Task: estimate the HSE result for CuGaHg$_{2}$S$_{4}$ (I$\bar{4}$2m) (temperature: 300).
Answer: highest principal lattice thermal conductivity at room temperature from the Peierls–Boltzmann equation with the HSE06 hybrid functional 1.75 W/(m·K), isotropic average of κ$_{l}$ at room temperature in the absence of isotopic disorder (HSE06 Boltzmann transport calculation) 1.57 W/(m·K), τ$_{4ph}$⁻¹/τ$_{tot}$⁻¹ for heat-carrying phonons at room temperature (HSE06, Boltzmann equation) 30.6 %, phonon mean free path at which the normalized cumulative κ$_{L}$ reaches 0.5 (BTE with HSE06, T = 300 K) 31.1 nm, phonon thermal conductivity along a at room temperature from the BTE with HSE06 force constants 1.75 W/(m·K) and κ$_{ph}$,b (300 K, HSE06 BTE) 1.75 W/(m·K)